DFT results

| crystal | case | functional | remark | result |
|---|---|---|---|---|
| alpha-quartz silica | H_{i}–Ga_{Si} center, charge 0, C1 symmetry, atom: the defect's H, with 1 O as neighbours | DFT-r2SCAN | - | highest local vibrational mode (LVM) frequency with only this atom allowed to move 3420 cm^-1; second-highest vibrational wavenumber from the single-atom partial Hessian (all other atoms frozen) 1117 cm^-1; ν̃_E (softest axis, all other atoms fixed) 524 cm^-1 |
| 4H-silicon carbide | Ti_{Si}–O_{C} center, 4H polytype, charge 0, Cs symmetry, atom: the defect's O, with 2 Si and 1 Ti as neighbours | HSE06 at r²SCAN's lattice | the ground state's spin is unsure | highest local vibrational mode (LVM) frequency with only this atom allowed to move 740 cm^-1 |